Computed values

| compound | symmetry | case | method | ΔE$_{sub}$ [eV] |
|---|---|---|---|---|
| Zr$_{3}$HfP$_{4}$ | #221 | antimony at the phosphorus position (next to 2 Hf and 4 Zr), 1-in-16 replacement | r2SCAN+SOC | 2.1 |